With r²SCAN, we obtain for the (010) surface of Ga4InP3As2 in Cm, no. 8 (5.9 Å slab) an ionization energy of 5.40 eV.
With PBE, we obtain for MoWSi4 in C2/m, no. 12 a lattice constant a of 8.501 Å, a lattice constant b of 3.222 Å, a lattice constant c of 6.443 Å, a density of 7.974 g/cm³, a mean distance to the nearest neighbour of 2.607 Å and a β of the conventional cell of 112.3 °.
Calculations on a (100) slab of In3ScTe4 (about 8 Å thick, with sulfur in place of the outermost tellurium) with PBE yield a calculated smallest direct gap of 1.037 eV.
Calculations on the (100) surface of Ga5P2As3 in Imm2 (5.9 Å film) with r²SCAN yield an electron affinity of 4.83 eV.
Calculations on the (100) surface of Ga2InAsSb2 in I-4m2 (5.5 Å film) with PBE+D3 (remark: doubtful: it includes the strain energy of another functional's geometry) yield a surface energy of 0.35 J/m2.
With rVV10, we obtain for a neutral O vacancy defect in Cu2SO4 in Fddd, no. 70 (28-atom supercell) a calculated widest gap near the Fermi level of 1.080 eV and a calculated gap between filled and empty levels of 1.080 eV.
With r²SCAN, we obtain for the (11-20) surface of GaHf in P-6m2, no. 187 (10.9 Å slab) a work function of 3.21 eV.
With r²SCAN, we obtain for the (100) surface of In3AsSb2 in I-4m2, no. 119 (6.8 Å slab) an ionization energy of 4.82 eV.
Calculations on W3Ag in Fm-3m, no. 225 with PBE yield a density of states within about 0.4 eV of the Fermi level of 0.990 states/eV per atom.
Calculations on a neutral Al vacancy defect in AlInO2 in P6_3/mmc, no. 194 (32-atom supercell, referenced to the pure elements) with PBE+D3(BJ) (remark: doubtful: it includes the strain energy of another functional's geometry) yield a formation energy of 10.79 eV.
Calculations on the (110) surface of tetragonal GeO2 (9.4 Å slab) with r2SCAN+D3(BJ)-ATM yield a surface energy of 1.43 J/m2.
With LDA, we obtain for the (001) surface of TiAg2BaSe4 in I222, no. 23 (8.4 Å slab) a calculated band gap of 1.08 eV.
With SevenNet-0 (machine-learned potential), we obtain for wurtzite CdTe a formation energy of -0.48 eV/atom. When CdTe (F-43m) is measured, the formation enthalpy is -24.1 kcal/mol.
With PBE, we obtain for the (010) surface of Pd2GeSi in Pmc2_1, no. 26 (12.6 Å slab) a surface energy of 1.40 J/m2.
Calculations on CrLi2O3 in C2/c, no. 15 with PBE+U yield a net magnetic moment of 0.33 μB/atom.
With LDA, we obtain for I at the Te position in BiSbSe2Te in R3m, no. 160 (1 out of 7) a calculated widest gap near the Fermi level of 0.421 eV and a calculated gap between filled and empty levels of 0.000 eV. In the lab, undoped BiSbSe2Te (phase not stated) shows a band gap of 0.3 eV (single crystal, approximate, bulk gap of topological insulator).